First-principles data

crystal; system; theory; remark; result
intact Ge–Ge bond close to the GeO2/Ge(001) interface; 1.1 Å into the Ge from interface 1, total charge 0, reaction: Ge-Ge + HCl → Ge-Cl + H-Ge; DFT-r2SCAN; "one path at one site in one model; may include a change elsewhere in the stack; an end point may not be fully relaxed; the path dips below its end; not checked against measurements"; "activation energy of the reverse reaction 0.54 eV; EFS − EIS 1.30 eV"
β-Si3N4(0001) with surface densities of 6.0 NH2/nm² and 6.0 NH/nm²; etch step (*N)2(*NH)Si(NH2) + HF(g) → (*N)(*NH)SiF(NH2) + *NH (HF breaking the Si-N back bond (to *N), with a neighbouring group of the surface as the proton's relay), surface area of 1.50 nm² per cell; ωB97M-V//r2SCAN+rVV10; r2SCAN+rVV10 missed its lab check on barriers; Ea,rev 1.54 eV